Calculated properties

Task: estimate the DFT-HSE06 result for NiCuAl$_{4}$ (P3m1).
Answer: density of states within about 0.2 eV of the Fermi level 0.241 states/eV per atom

Q: What does DFT-r2SCAN give for In$_{2}$Au$_{2}$Sn (P3m1) (remark: doubtful)?
A: The density of states within about 0.2 eV of the Fermi level is 0.431 states/eV per atom.

Task: estimate the DFT-r2SCAN result for bcc Pt.
Answer: density of states within about 0.2 eV of the Fermi level 0.904 states/eV per atom and mean Fermi velocity 7.268 10⁵ m/s

Task: estimate the HISS result for C40 TiSi2 (P6222) (-2% biaxial strain in the (10-10) plane).
Answer: density of states within about 0.2 eV of the Fermi level 0.281 states/eV per atom, energy relative to the unstrained cell 16.17 meV/atom and mean in-plane stress, positive in tension -9.964 GPa

Q: What does DFT-r2SCAN give for BaRu$_{2}$Ge$_{2}$ (Fddd) (+3% (010) biaxial strain)?
A: The density of states within about 0.2 eV of the Fermi level is 0.269 states/eV per atom, the energy relative to the unstrained cell is 19.71 meV/atom and the mean in-plane stress, positive in tension is 4.720 GPa.

Q: What does MN15-L give for CsO3Ru (R-3m)?
A: The density of states within about 0.2 eV of the Fermi level is 0.470 states/eV per atom.

Task: estimate the DFT-PBEsol result for HgGe$_{2}$SnS$_{4}$ (Cmmm).
Answer: density of states within about 0.2 eV of the Fermi level 0.154 states/eV per atom

Q: What does DFT-HSE06 give for RhPdAs (P-62m)?
A: The density of states within about 0.2 eV of the Fermi level is 0.174 states/eV per atom.